Calculated properties

crystal	case	functional	remark	result
a-InGaZnO<sub>4</sub> at a low density of 4.75 g/cm³	Ga atom (neighbours O at 1.81, 1.81 and 1.85 Å; H at 1.65 Å; nearest metal In at 2.95 Å; 1.65 Å from the defect) at an O vacancy holding one H (charge -1; as H on metal; the missing O was bonded to 2 In and 1 Ga; nearest metals Ga at 1.9 Å, In at 2.0 Å, In at 3.1 Å, Zn at 3.1 Å and In at 3.8 Å)	LAK on r2SCAN geometries	such values missed their lab check; a learned potential made the glass; it may ionize in a larger cell; metals trap two of the electrons, and in HSE06 such forms are almost never as stable as charge +1	quadrupole interaction constant C_Q of the ⁷¹Ga nucleus 13.2 MHz; η<sub>Q</sub> 0.22
In-Ga-Zn oxide (amorphous, 1:3:2 metal atomic ratio)	Ga atom (bonded to 4 O; 3.19 Å from the defect) at an O vacancy (charge 0; the missing O was bonded to 1 In and 3 Ga; nearest metals Ga at 1.4 Å, Ga at 1.5 Å, Ga at 2.4 Å, In at 2.4 Å and Ga at 3.2 Å)	HSE06 on r2SCAN geometries	such values missed their lab check; a learned potential made the glass	quadrupole interaction constant C_Q of the ⁷¹Ga nucleus 16.5 MHz
amorphous In-Ga-Zn oxide (In:Ga:Zn = 2:1:1)	Ga atom (neighbours O at 1.82, 1.85 and 1.92 Å; H at 1.61 Å; nearest metal Zn at 2.79 Å; 1.61 Å from the defect) at an O vacancy holding one H (charge +1; as H on metal; the missing O was bonded to 1 Ga and 2 Zn; nearest metals Ga at 1.9 Å, Zn at 2.0 Å, Zn at 2.8 Å, Zn at 3.0 Å and Zn at 3.3 Å)	HSE06 on r2SCAN geometries	such values missed their lab check; a learned potential made the glass	quadrupole interaction constant C_Q of the ⁷¹Ga nucleus 19.4 MHz; η<sub>Q</sub> 0.19
In-Ga-Zn oxide (amorphous, 1:1:4 metal atomic ratio)	Ga atom (bonded to 5 O; 2.74 Å from the defect) at interstitial H (charge -1; as a hydroxyl; nearest metals Zn at 2.3 Å, In at 2.6 Å, Ga at 2.7 Å, In at 2.8 Å and Ga at 2.8 Å)	HSE06 on r2SCAN geometries	such values missed their lab check; a learned potential made the glass; it may ionize in a larger cell; metals trap two of the electrons, and in HSE06 such forms are almost never as stable as charge +1	quadrupole interaction constant C_Q of the ⁷¹Ga nucleus 22.2 MHz